{"compound": "Ga3AlB2N6", "space_group": "Amm2", "system": "at 1 GPa", "method": "rev-vdW-DF2", "remark": "doubtful", "harmonic average of the effective mass of holes over crystal directions [m0]": 0.598}
{"compound": "Ta2O5", "space_group": "Cmmm, No. 65", "system": "+1.6% strain along the [100] axis, no transverse cell relaxation", "method": "DFT (PBEsol)", "harmonic average of the effective mass of holes over crystal directions [m0]": 2.194}